Simulation summary

| Compound | Symmetry | Case | Method | Density of states within about 0.4 eV of the Fermi level [states/eV per atom] |
|---|---|---|---|---|
| Pd9AgBi2 | P4/mmm, tetragonal | at 4 GPa | r2SCAN-L | 0.620 |